DFT results

Formula & Space group & Case & Theory & Ionization energy [eV] \\
\hline
In2GaAs3 & Cmc21 & (100) surface, 4.1 Å film & rev-vdW-DF2 & 5.3 \\